We ran HSE06+BSE on anatase HfO2 and found that its exciton binding energy (lowest direct state) is 0.563 eV, its lowest bright exciton energy is 5.810 eV and its index of refraction n at a wavelength of 589 nm accounting for electron-hole attraction is 2.072. When HfO2 (phase not stated) is measured, the refractive index is 1.95 (infrared). When YOH (F-43m) (on the lattice of LaOH) is calculated with HSE06+BSE, the exciton binding energy (lowest direct state) is 0.490 eV, the lowest bright exciton energy is 4.584 eV and the index of refraction n at a wavelength of 589 nm accounting for electron-hole attraction is 2.321.